First-principles data

1. Ni3CoSi4 (#11), neutral Ni vacancy defect, site 2e at 0.51 0.25 0.6, Ni-rich: r2SCAN unrelaxed defect formation energy 2.34 eV, variation of the total magnetic moment 0.0 μ_B
2. MnHf (#227), neutral Mn vacancy defect, site 16c at 0 0 0, Mn-rich: r2SCAN unrelaxed defect formation energy 2.38 eV, variation of the total magnetic moment -2.6 μ_B
3. Sr3Ru2O7 (Ccce), neutral Ru vacancy, Ru-rich: r2SCAN unrelaxed defect formation energy 4.68 eV, variation of the total magnetic moment 2 μ_B
4. AlZnPdRh (#99), neutral Pd vacancy defect, Pd-rich: r2SCAN unrelaxed defect formation energy 1.78 eV, variation of the total magnetic moment 0.0 μ_B
5. Pt3Co (#221), neutral Co vacancy defect, Co-rich: r2SCAN unrelaxed defect formation energy 1.04 eV, variation of the total magnetic moment -3.4 μ_B
6. AuAg3Ba6 (#11), neutral Ag vacancy defect, site 2e at 0.81 0.25 0.47, Ag-rich: r2SCAN unrelaxed defect formation energy 0.53 eV, variation of the total magnetic moment 0.3 μ_B
7. ordered Sn0.25Ge0.75 (#115), neutral Sn vacancy defect, Sn-rich: r2SCAN unrelaxed defect formation energy 3.34 eV
8. rock salt tin selenide (#225), neutral Se vacancy defect, Se-rich: r²SCAN+rVV10 unrelaxed defect formation energy 2.71 eV, variation of the total magnetic moment 0.0 μ_B
9. CrMg15 (#187), neutral Cr vacancy defect, Cr-rich: r2SCAN unrelaxed defect formation energy 0.36 eV, variation of the total magnetic moment 4.2 μ_B
10. chalcopyrite GaAs0.5P0.5, neutral Ga vacancy defect, Ga-rich: r2SCAN unrelaxed defect formation energy 4.43 eV
11. Al2Au3Sr (#62), neutral Sr vacancy defect, Sr-rich: r2SCAN unrelaxed defect formation energy 3.47 eV
12. Ti3NiS6 (#148), neutral S vacancy defect, S-rich: r2SCAN unrelaxed defect formation energy 3.51 eV
13. Ta2Pt3S8 (Pbam), neutral S vacancy, site 4h at 0.07 0.37 0.5, S-rich: r2SCAN unrelaxed defect formation energy 2.59 eV, variation of the total magnetic moment 0.0 μ_B
14. Ag2Cu5 (#12), neutral Ag vacancy defect, Ag-rich: r2SCAN unrelaxed defect formation energy 1.11 eV, variation of the total magnetic moment 0.0 μ_B
15. AgAlO2 (silver aluminate) (#194), neutral Ag vacancy defect, Ag-rich: r2SCAN unrelaxed defect formation energy 1.79 eV
16. La3RhIn5 (P-62m), neutral Rh vacancy, Rh-rich: r2SCAN unrelaxed defect formation energy 2.00 eV, variation of the total magnetic moment 0.0 μ_B
17. ordered Sb2Se1.5S1.5 (#11), neutral Se vacancy defect, site 2e at 0.44 0.25 0.37, Se-rich: r²SCAN+rVV10 unrelaxed defect formation energy 2.03 eV, variation of the total magnetic moment 0.0 μ_B
18. Ta2Zn3O8 (#15), neutral Zn vacancy defect, site 4e at 0 0.24 0.25, Zn-rich: r2SCAN unrelaxed defect formation energy 7.58 eV, variation of the total magnetic moment 2 μ_B
19. Sr3MgSi2O8 (tristrontium magnesium disilicate) (#164), neutral O vacancy defect, site 2d at 1/3 2/3 0.01, O-rich: r2SCAN (remark: Another defect let the crystal relax to a form that is 5 meV per atom lower, so the crystal is unstable at 0 K, and these numbers are for the undistorted form) unrelaxed defect formation energy 6.11 eV, variation of the total magnetic moment 0.0 μ_B
20. Cu2BaO2 (#141), neutral Cu vacancy defect, Cu-rich: r2SCAN unrelaxed defect formation energy 1.65 eV
21. antiperovskite Sc3InC (Pm-3m), neutral C vacancy, C-rich: r2SCAN unrelaxed defect formation energy 2.59 eV, variation of the total magnetic moment 0.0 μ_B
22. ordered In0.75Ga0.25P (#215), neutral In vacancy defect, In-rich: r2SCAN (remark: ends as P on In's site beside a vacancy of P) unrelaxed defect formation energy 4.75 eV, variation of the total magnetic moment 1 μ_B
23. K3Lu(PO4)2 (P-3), neutral O vacancy, site 6g at 0.07 0.7 0.08, O-rich: r2SCAN unrelaxed defect formation energy 5.07 eV, variation of the total magnetic moment 0.0 μ_B
24. karrooite (MgTi2O5) (Cmcm), neutral O vacancy, site 8f at 0 0.05 0.11, O-rich: r2SCAN unrelaxed defect formation energy 6.13 eV, variation of the total magnetic moment 0.0 μ_B